HISS predicts that monoclinic silver copper selenide AgCu$_{3}$Se$_{2}$ (C2/m) has a theoretical band gap of 0.00 eV.

MACE-MPA-0 (machine-learned potential) predicts that rhombohedral indium gallium aluminum phosphide In$_{3}$GaAl$_{3}$P$_{7}$ (R3m) (+2% biaxial strain in the (0001) plane) has a mean atomic volume of 23.8 A^3/atom.

PBEsol predicts that trigonal rubidium thallium zinc arsenide RbTlZn$_{2}$As$_{2}$ (P-3m1) has a C$_{33}$ of 42.47 GPa, a C$_{44}$ of 16.90 GPa, a Poisson's ratio (Hill) of 0.249, a speed of sound (longitudinal, polycrystalline) of 3.352 km s⁻¹, a S-wave velocity of the polycrystalline material of 1.939 km s⁻¹ and a Debye temperature (elastic) of 216.2 K.

PBEsol gives stannite Cu2CdSiTe4 (I-42m) (-1.5% biaxial strain in the (100) plane) a mean atomic volume of 26.9 A^3/atom.

PBEsol predicts that monoclinic Ni-Ag-Cu compound Ni$_{6}$AgCu (C2/m) has a mean atomic volume of 11.3 A^3/atom.

r²SCAN predicts that orthorhombic CCa$_{2}$O$_{4}$ (Pnma) has a mean atomic volume of 12.3 A^3/atom.

PBEsol predicts that cubic Sr-Cu compound SrCu (Pm-3m) has a formation enthalpy of 0.10 eV atom⁻¹.

AM05 predicts that hexagonal tantalum molybdenum chromium nitride Ta$_{2}$MoCrN$_{4}$ (P-6m2) has a theoretical band gap of 0.00 eV.